Computed values

According to DFT-r2SCAN, Y3Pd7 (#12) has an avg. Bader charge (Y) of 1.70 e and an avg. Bader charge (Pd) of -0.73 e. At the r2SCAN+rVV10 shifted to the HSE06 gap level, IrSbBr6 (#5) shows a long-wavelength refractive index of 2.34, an electronic part of the relative permittivity (εel) of 5.50, a refractive index at 589 nm of 2.52, a long-wavelength refractive-index anisotropy of 0.104, a birefringence at 589 nm of 0.125 and a direct optical absorption onset E_onset at 1 μm⁻¹ of 2.50 eV. At the r2SCAN with spin–orbit coupling level, C6H15ClN4O2 (#1) shows a r2SCAN gap with SOC of 5.42 eV. According to DFT-r2SCAN, Mg2RuGe (P63/mmc) has an atomic volume of 17.4 Å³/atom. According to DFT-r2SCAN, Pm(SeO3)F (P21/m) has a Se–O nearest-neighbor distance of 1.67 Å and a Pm–F nearest-neighbor distance of 2.27 Å. At the DFT-r2SCAN level, TlPt(PO4)2 (#148) shows a formation energy of -1.61 eV per atom. According to DFT-r2SCAN, ordered NiIn0.5Ga2.5 (#71) has a per-atom electron population of the occupied Ni(3d) states of 8.9, an occupied Ni 3d band center relative to the Fermi level of -2.28 eV, a per-atom electron population of the occupied In(5s) states of 1.2, an occupied In 5s band center relative to the Fermi level of -5.05 eV, a per-atom electron population of the occupied In(5p) states of 1.7 and an occupied In 5p band center relative to the Fermi level of -3.63 eV. At the r2SCAN+rVV10 shifted to the HSE06 gap level, RaThSb2 (#166) shows a no(589 nm) of 3.46 and a n (E ∥ c, λ = 589 nm) of 3.14. According to DFT-r2SCAN, SrSiN2 (#122) has an EFG tensor eigenvalue Vzz for N of 2.42 ×10²¹ V/m², an asymmetry parameter of the electric field gradient at N of 0.81, a magnitude of the N quadrupole coupling constant of 1.20 MHz and a highest-frequency N NQR line of 1.14 MHz. At the DFT-r2SCAN level, Zr2Al5Si (#55) shows a Zr–Si nearest-neighbor distance of 2.78 Å and a nearest-neighbour Al–Al distance of 2.83 Å. According to DFT-r2SCAN, CeTb2N3 (#164) has a net magnetisation (Tb-4f moments not included) of 0.00 μB per formula unit. According to DFT-r2SCAN, Hf2VPtN (#123) has an average Bader volume of Hf of 12.9 Å³, an average Bader volume of V of 11.3 Å³, an average Bader volume of Pt of 28.1 Å³ and an average Bader volume of N of 10.7 Å³.